compound & symmetry & system & method & remark & formation enthalpy [eV] \\
\hline
In2Ga2Se3Te & R3m & neutral Ga interstitial, 32-atom cell, from the pure elements & PBE+D3 & doubtful: it includes the strain energy of another functional's geometry & 1.32 \\